Formula  Symmetry  Theory  Remark  Alloy formation enthalpy from the I-4m2 parent compounds CaMnRuP2 and CaCoRuP2 [meV atom⁻¹]
Ca3Mn2CoRu3P6  F222, no. 22  r2SCAN  doubtful: it includes the strain energy of another functional's geometry  11.46